Relaxed structures from a DFT study of HCOOH adsorbed on Ru(10-15) precovered with 8.9 O per nm²

They can include metastable forms and reference structures, such as a clean host or a free molecule. Learned potentials proposed many of the starting structures, and made any amorphous part.

A slab (CH2O14Ru80), relaxed in rev-vdW-DF2 with the first 40 atoms held:
97
Lattice="12.5651 0 0 -1.1695 10.7792 0 0 0 25" pbc="T T F"
Ru 6.883 0.747 6
Ru 6.591 3.442 6
Ru 6.299 6.136 6
Ru 6.006 8.831 6
Ru 0.308 0.034 6.134
Ru 0.016 2.728 6.134
Ru -0.276 5.423 6.134
Ru -0.569 8.118 6.134
Ru 4.544 1.856 6.803
Ru 4.252 4.551 6.803
Ru 3.96 7.246 6.803
Ru 3.667 9.941 6.803
Ru 10.535 1.143 6.937
Ru 10.242 3.838 6.937
Ru 9.95 6.533 6.937
Ru 9.657 9.227 6.937
Ru 2.498 0.271 7.607
Ru 2.205 2.966 7.607
Ru 1.913 5.661 7.607
Ru 1.621 8.355 7.607
Ru 8.196 2.252 7.741
Ru 7.903 4.947 7.741
Ru 7.611 7.642 7.741
Ru 7.318 10.337 7.741
Ru 0.159 1.381 8.411
Ru -0.134 4.075 8.411
Ru -0.426 6.77 8.411
Ru -0.718 9.465 8.411
Ru 6.149 0.667 8.544
Ru 5.857 3.362 8.544
Ru 5.564 6.057 8.544
Ru 5.272 8.752 8.544
Ru 10.385 2.49 9.214
Ru 10.092 5.185 9.214
Ru 9.8 7.88 9.214
Ru 9.508 10.574 9.214
Ru 3.81 1.777 9.348
Ru 3.518 4.471 9.348
Ru 3.225 7.166 9.348
Ru 2.933 9.861 9.348
Ru 8.342 0.904 10.007
Ru 8.048 3.598 10.005
Ru 7.755 6.293 10.007
Ru 7.463 8.988 10.003
Ru 1.779 0.195 10.119
Ru 1.486 2.888 10.116
Ru 1.195 5.583 10.115
Ru 0.902 8.279 10.121
Ru 5.976 2.016 10.8
Ru 5.692 4.707 10.804
Ru 5.399 7.401 10.804
Ru 5.098 10.095 10.8
Ru 11.386 6.692 10.94
Ru 11.095 9.381 10.938
Ru 11.975 1.319 10.961
Ru 11.685 3.978 10.955
Ru 3.929 0.427 11.595
Ru 3.633 3.119 11.6
Ru 3.346 5.819 11.594
Ru 3.052 8.511 11.597
Ru 9.398 5.109 11.844
Ru 9.104 7.802 11.845
Ru 8.818 10.491 11.842
Ru 9.697 2.414 11.852
Ru 1.696 1.55 12.335
Ru 1.423 4.246 12.323
Ru 1.114 6.935 12.332
Ru 0.827 9.637 12.334
Ru 7.471 0.809 12.492
Ru 7.188 3.504 12.514
Ru 6.901 6.201 12.517
Ru 6.607 8.9 12.511
Ru 11.963 2.665 13.242
O 9.001 3.704 13.244
Ru 11.688 5.37 13.161
O 8.72 6.397 13.245
Ru 11.386 8.054 13.165
O 8.426 9.093 13.248
Ru 11.104 10.74 13.164
O 9.29 0.992 13.266
Ru 5.286 1.935 13.355
Ru 4.992 4.632 13.353
Ru 4.7 7.326 13.353
Ru 4.407 10.019 13.354
O 0.464 4.171 14.028
O 0.731 1.418 14.063
O 0.109 6.836 14.06
O -0.18 9.52 14.059
O 5.251 0.569 14.696
O 4.969 3.264 14.695
O 4.672 5.96 14.694
O 4.369 8.655 14.694
H 9.619 0.999 14.784
O 11.089 2.855 15.245
O 9.711 1.13 15.794
C 10.44 2.176 16.051
H 10.448 2.45 17.118

A slab (CH2O14Ru80), relaxed in rev-vdW-DF2 with the first 40 atoms held:
97
Lattice="12.5651 0 0 -1.1695 10.7792 0 0 0 25" pbc="T T F"
Ru 6.883 0.747 6
Ru 6.591 3.442 6
Ru 6.299 6.136 6
Ru 6.006 8.831 6
Ru 0.308 0.034 6.134
Ru 0.016 2.728 6.134
Ru -0.276 5.423 6.134
Ru -0.569 8.118 6.134
Ru 4.544 1.856 6.803
Ru 4.252 4.551 6.803
Ru 3.96 7.246 6.803
Ru 3.667 9.941 6.803
Ru 10.535 1.143 6.937
Ru 10.242 3.838 6.937
Ru 9.95 6.533 6.937
Ru 9.657 9.227 6.937
Ru 2.498 0.271 7.607
Ru 2.205 2.966 7.607
Ru 1.913 5.661 7.607
Ru 1.621 8.355 7.607
Ru 8.196 2.252 7.741
Ru 7.903 4.947 7.741
Ru 7.611 7.642 7.741
Ru 7.318 10.337 7.741
Ru 0.159 1.381 8.411
Ru -0.134 4.075 8.411
Ru -0.426 6.77 8.411
Ru -0.718 9.465 8.411
Ru 6.149 0.667 8.544
Ru 5.857 3.362 8.544
Ru 5.564 6.057 8.544
Ru 5.272 8.752 8.544
Ru 10.385 2.49 9.214
Ru 10.092 5.185 9.214
Ru 9.8 7.88 9.214
Ru 9.508 10.574 9.214
Ru 3.81 1.777 9.348
Ru 3.518 4.471 9.348
Ru 3.225 7.166 9.348
Ru 2.933 9.861 9.348
Ru 8.349 0.91 10
Ru 8.062 3.594 10.004
Ru 7.767 6.298 10.003
Ru 7.464 8.996 9.998
Ru 1.481 2.889 10.117
Ru 1.18 5.578 10.102
Ru 0.871 8.28 10.097
Ru 1.784 0.187 10.155
Ru 5.963 2.014 10.807
Ru 5.678 4.704 10.805
Ru 5.38 7.406 10.812
Ru 5.086 10.093 10.811
Ru 11.983 1.322 10.937
Ru 11.698 3.988 10.938
Ru 11.1 9.383 10.939
Ru 11.391 6.685 10.957
Ru 3.946 0.45 11.602
Ru 3.64 3.111 11.601
Ru 3.364 5.797 11.585
Ru 3.115 8.512 11.616
Ru 9.696 2.426 11.828
Ru 9.365 5.111 11.802
Ru 9.09 7.802 11.826
Ru 8.832 10.509 11.841
Ru 1.337 4.297 12.299
Ru 1.67 1.562 12.35
Ru 1.021 6.837 12.352
Ru 0.757 9.624 12.442
Ru 7.512 0.82 12.478
Ru 7.2 3.506 12.504
Ru 6.895 6.2 12.502
Ru 6.618 8.906 12.509
Ru 11.994 2.721 13.165
O 9.025 3.721 13.23
Ru 11.694 5.329 13.18
O 8.691 6.39 13.215
O 8.442 9.098 13.228
Ru 11.108 10.729 13.176
O 9.344 1.029 13.279
Ru 11.339 8.066 13.274
O 2.002 8.281 13.255
Ru 5.317 1.941 13.366
Ru 5.01 4.626 13.362
Ru 4.766 7.31 13.367
Ru 4.48 10.069 13.371
O 0.692 1.485 14.074
O -0.264 9.501 14.197
O 11.05 6.58 14.424
O 5.376 0.6 14.734
O 4.981 3.268 14.707
O 4.733 5.957 14.716
O 4.536 8.681 14.686
H 9.617 1.533 14.754
O 11.316 3.289 15.111
O 9.609 1.905 15.708
C 10.454 2.866 15.903
H 10.373 3.33 16.898

A slab (CH2O14Ru80), relaxed in rev-vdW-DF2 with the first 40 atoms held:
97
Lattice="12.5651 0 0 -1.1695 10.7792 0 0 0 25" pbc="T T F"
Ru 6.883 0.747 6
Ru 6.591 3.442 6
Ru 6.299 6.136 6
Ru 6.006 8.831 6
Ru 0.308 0.034 6.134
Ru 0.016 2.728 6.134
Ru -0.276 5.423 6.134
Ru -0.569 8.118 6.134
Ru 4.544 1.856 6.803
Ru 4.252 4.551 6.803
Ru 3.96 7.246 6.803
Ru 3.667 9.941 6.803
Ru 10.535 1.143 6.937
Ru 10.242 3.838 6.937
Ru 9.95 6.533 6.937
Ru 9.657 9.227 6.937
Ru 2.498 0.271 7.607
Ru 2.205 2.966 7.607
Ru 1.913 5.661 7.607
Ru 1.621 8.355 7.607
Ru 8.196 2.252 7.741
Ru 7.903 4.947 7.741
Ru 7.611 7.642 7.741
Ru 7.318 10.337 7.741
Ru 0.159 1.381 8.411
Ru -0.134 4.075 8.411
Ru -0.426 6.77 8.411
Ru -0.718 9.465 8.411
Ru 6.149 0.667 8.544
Ru 5.857 3.362 8.544
Ru 5.564 6.057 8.544
Ru 5.272 8.752 8.544
Ru 10.385 2.49 9.214
Ru 10.092 5.185 9.214
Ru 9.8 7.88 9.214
Ru 9.508 10.574 9.214
Ru 3.81 1.777 9.348
Ru 3.518 4.471 9.348
Ru 3.225 7.166 9.348
Ru 2.933 9.861 9.348
Ru 8.343 0.904 10.004
Ru 8.046 3.6 10.004
Ru 7.756 6.295 10.005
Ru 7.462 8.989 10.004
Ru 1.779 0.195 10.117
Ru 1.487 2.886 10.12
Ru 1.195 5.582 10.121
Ru 0.903 8.278 10.116
Ru 5.979 2.015 10.8
Ru 5.689 4.706 10.804
Ru 5.395 7.402 10.802
Ru 5.099 10.098 10.799
Ru 11.679 3.996 10.938
Ru 11.387 6.685 10.939
Ru 11.979 1.281 10.959
Ru 11.097 9.398 10.953
Ru 3.926 0.429 11.602
Ru 3.637 3.122 11.595
Ru 3.345 5.816 11.599
Ru 3.053 8.509 11.596
Ru 9.691 2.423 11.837
Ru 9.397 5.11 11.844
Ru 9.108 7.802 11.844
Ru 8.818 10.498 11.845
Ru 1.695 1.546 12.337
Ru 1.409 4.237 12.335
Ru 1.114 6.939 12.332
Ru 0.836 9.632 12.325
Ru 7.478 0.814 12.499
Ru 7.193 3.506 12.513
Ru 6.902 6.203 12.513
Ru 6.603 8.897 12.503
O 9.292 1.022 13.238
Ru 11.974 2.668 13.165
O 9.01 3.705 13.247
Ru 11.678 5.355 13.165
O 8.718 6.4 13.247
Ru 11.4 8.043 13.162
O 8.411 9.088 13.247
Ru 11.086 10.742 13.236
Ru 5.292 1.938 13.355
Ru 4.995 4.635 13.354
Ru 4.708 7.328 13.356
Ru 4.418 10.023 13.355
O -0.119 9.503 14.034
O 0.718 1.465 14.062
O 0.4 4.136 14.061
O 0.112 6.821 14.061
O 5.308 0.576 14.706
O 4.977 3.267 14.697
O 4.686 5.964 14.699
O 4.426 8.663 14.707
H 9.42 0.227 15.152
O 10.182 10.322 15.22
C 9.033 10.404 15.643
O 8.702 9.75 16.747
H 7.759 9.9 16.956

A slab (CH2O14Ru80), relaxed in rev-vdW-DF2 with the first 40 atoms held:
97
Lattice="12.5651 0 0 -1.1695 10.7792 0 0 0 25" pbc="T T F"
Ru 6.883 0.747 6
Ru 6.591 3.442 6
Ru 6.299 6.136 6
Ru 6.006 8.831 6
Ru 0.308 0.034 6.134
Ru 0.016 2.728 6.134
Ru -0.276 5.423 6.134
Ru -0.569 8.118 6.134
Ru 4.544 1.856 6.803
Ru 4.252 4.551 6.803
Ru 3.96 7.246 6.803
Ru 3.667 9.941 6.803
Ru 10.535 1.143 6.937
Ru 10.242 3.838 6.937
Ru 9.95 6.533 6.937
Ru 9.657 9.227 6.937
Ru 2.498 0.271 7.607
Ru 2.205 2.966 7.607
Ru 1.913 5.661 7.607
Ru 1.621 8.355 7.607
Ru 8.196 2.252 7.741
Ru 7.903 4.947 7.741
Ru 7.611 7.642 7.741
Ru 7.318 10.337 7.741
Ru 0.159 1.381 8.411
Ru -0.134 4.075 8.411
Ru -0.426 6.77 8.411
Ru -0.718 9.465 8.411
Ru 6.149 0.667 8.544
Ru 5.857 3.362 8.544
Ru 5.564 6.057 8.544
Ru 5.272 8.752 8.544
Ru 10.385 2.49 9.214
Ru 10.092 5.185 9.214
Ru 9.8 7.88 9.214
Ru 9.508 10.574 9.214
Ru 3.81 1.777 9.348
Ru 3.518 4.471 9.348
Ru 3.225 7.166 9.348
Ru 2.933 9.861 9.348
Ru 8.342 0.903 10.004
Ru 8.061 3.598 10.023
Ru 7.766 6.293 10.023
Ru 7.472 8.992 10.021
Ru 1.775 0.189 10.125
Ru 1.479 2.896 10.122
Ru 1.189 5.584 10.119
Ru 0.897 8.277 10.124
Ru 5.974 2.025 10.808
Ru 5.702 4.705 10.794
Ru 5.408 7.407 10.795
Ru 5.1 10.085 10.803
Ru 11.707 3.97 10.947
Ru 11.376 6.693 10.925
Ru 11.111 9.389 10.931
Ru 11.971 1.319 10.96
Ru 3.932 0.439 11.592
Ru 3.638 3.105 11.596
Ru 3.334 5.833 11.608
Ru 3.043 8.495 11.604
Ru 9.375 5.139 11.815
Ru 9.088 7.77 11.812
Ru 8.806 10.489 11.849
Ru 9.684 2.41 11.857
Ru 1.699 1.553 12.337
Ru 1.458 4.257 12.321
Ru 0.86 9.632 12.331
Ru 1.093 6.935 12.354
Ru 7.471 0.808 12.493
Ru 7.173 3.525 12.525
Ru 6.903 6.202 12.475
Ru 6.594 8.877 12.523
Ru 11.951 2.652 13.228
O 8.982 3.754 13.228
Ru 11.616 5.351 13.195
Ru 11.308 8.057 13.206
O 8.413 9.036 13.232
Ru 11.096 10.744 13.15
O 9.28 0.989 13.283
Ru 4.977 4.625 13.343
Ru 5.292 1.938 13.363
Ru 4.689 7.331 13.351
Ru 4.406 10.016 13.354
O 9.976 6.531 13.469
O 0.424 4.202 13.974
O -0.197 9.481 14.008
O 0.728 1.414 14.056
O 0.119 6.839 14.098
O 5.263 0.568 14.699
O 4.969 3.267 14.699
O 4.687 5.96 14.687
O 4.382 8.655 14.701
H 9.635 0.979 14.794
O 11.118 2.825 15.255
O 9.757 1.087 15.804
C 10.495 2.126 16.065
H 10.537 2.374 17.137

A slab (CH2O14Ru80), relaxed in rev-vdW-DF2 with the first 40 atoms held:
97
Lattice="12.5651 0 0 -1.1695 10.7792 0 0 0 25" pbc="T T F"
Ru 6.883 0.747 6
Ru 6.591 3.442 6
Ru 6.299 6.136 6
Ru 6.006 8.831 6
Ru 0.308 0.034 6.134
Ru 0.016 2.728 6.134
Ru -0.276 5.423 6.134
Ru -0.569 8.118 6.134
Ru 4.544 1.856 6.803
Ru 4.252 4.551 6.803
Ru 3.96 7.246 6.803
Ru 3.667 9.941 6.803
Ru 10.535 1.143 6.937
Ru 10.242 3.838 6.937
Ru 9.95 6.533 6.937
Ru 9.657 9.227 6.937
Ru 2.498 0.271 7.607
Ru 2.205 2.966 7.607
Ru 1.913 5.661 7.607
Ru 1.621 8.355 7.607
Ru 8.196 2.252 7.741
Ru 7.903 4.947 7.741
Ru 7.611 7.642 7.741
Ru 7.318 10.337 7.741
Ru 0.159 1.381 8.411
Ru -0.134 4.075 8.411
Ru -0.426 6.77 8.411
Ru -0.718 9.465 8.411
Ru 6.149 0.667 8.544
Ru 5.857 3.362 8.544
Ru 5.564 6.057 8.544
Ru 5.272 8.752 8.544
Ru 10.385 2.49 9.214
Ru 10.092 5.185 9.214
Ru 9.8 7.88 9.214
Ru 9.508 10.574 9.214
Ru 3.81 1.777 9.348
Ru 3.518 4.471 9.348
Ru 3.225 7.166 9.348
Ru 2.933 9.861 9.348
Ru 8.343 0.893 9.98
Ru 8.077 3.6 10.026
Ru 7.75 6.307 9.985
Ru 7.47 8.994 9.992
Ru 1.464 2.877 10.102
Ru 1.171 5.589 10.103
Ru 1.782 0.206 10.152
Ru 0.907 8.267 10.152
Ru 5.975 2.013 10.808
Ru 5.677 4.708 10.826
Ru 5.386 7.388 10.819
Ru 5.088 10.101 10.812
Ru 11.977 1.288 10.917
Ru 11.661 3.992 10.94
Ru 11.387 6.7 10.918
Ru 11.098 9.383 10.914
Ru 3.943 0.404 11.619
Ru 3.708 3.112 11.623
Ru 3.412 5.842 11.632
Ru 3.066 8.535 11.616
Ru 9.647 2.451 11.741
Ru 9.367 5.058 11.732
Ru 9.115 7.819 11.826
Ru 8.822 10.498 11.836
Ru 1.6 1.535 12.421
Ru 1.27 4.229 12.384
Ru 1.015 6.929 12.422
Ru 0.791 9.628 12.367
Ru 7.538 0.835 12.47
Ru 7.279 3.505 12.495
Ru 6.954 6.187 12.497
Ru 6.653 8.903 12.485
O 9.36 1.115 13.223
Ru 11.83 2.745 13.152
Ru 11.558 5.245 13.151
O 8.805 6.316 13.197
Ru 11.365 8.093 13.156
Ru 11.085 10.704 13.158
Ru 5.362 1.897 13.35
O 2.587 3.005 13.274
O 2.293 5.708 13.281
O 8.451 9.1 13.266
Ru 5.103 4.646 13.369
Ru 4.813 7.372 13.38
Ru 4.49 10.035 13.376
O 0.438 1.519 14.117
O -0.126 6.697 14.116
O -0.165 9.524 14.13
O 8.066 3.676 14.521
O 5.139 3.263 14.692
O 4.939 5.999 14.715
O 4.572 8.691 14.739
O 5.507 0.594 14.75
H 7.306 2.033 15.537
C 7.849 2.99 15.526
H 8.723 4.226 16.645
O 8.279 3.351 16.718
